First-principles data

MgSnTe2 (magnesium tin telluride) [R-3m], under 0.5 GPa pressure
functional: hybrid DFT (HSE06)
density of states within about 0.2 eV of the Fermi level: 0.011 states/eV per atom

ZrHfNbN3 (zirconium hafnium niobium nitride) [P3m1], (0001) in-plane biaxial strain of -0.75%
functional: optPBE-vdW
volume: 11.5 Å³ per atom

Al3BAs4 [Amm2]
functional: hybrid DFT (HSE06)
theoretical band gap: 1.22 eV

ordered Si0.5Ge0.5O2 [I41md]
functional: HSE06+BSE
refractive index at 589 nm with excitons: 1.862

Ca3AsFBr2 [P4/mmm]
functional: MS2
mean electron effective mass: 0.43 electron masses

Cs2KRhH6 (cesium potassium rhodium hydride) [Fm-3m]
functional: vdW-DF2
shear modulus (Hill average): 14.12 GPa
Young's modulus (Hill average): 35.79 GPa
elastic constant C11: 39.71 GPa
elastic constant C12: 18.51 GPa
elastic constant C44: 17.12 GPa

Cu2HgTiSe4 (copper mercury titanium selenide) [I-42m]
functional: DFT (PBEsol)
formation energy: -0.44 eV per atom

Hf3ZrZn2N2 [Cm]
functional: PET-OMat-S (machine-learned potential)
volume: 15.8 Å³ per atom

LaCuAl6 [P4/mmm]
functional: DFT (r2SCAN)
density: 3.937 g/cm³
mean distance to the nearest neighbour: 2.637 Å
lattice constant a: 4.341 Å
lattice constant c: 8.156 Å
mean distance from the Cu site to its 8 nearest neighbours: 2.547 Å

ZnTlAs3O6 [R3]
functional: DFT (PBEsol)
volume: 17.4 Å³ per atom

VPd2 intermetallic [Immm]
functional: DFT (r2SCAN)
density of states within about 0.2 eV of the Fermi level: 0.811 states/eV per atom
mean Fermi velocity: 4.124 10⁵ m/s

CaLaAg2As2 [P-3m1], on the lattice of CaLaPd2As2
functional: WC
density of states within about 0.2 eV of the Fermi level: 0.336 states/eV per atom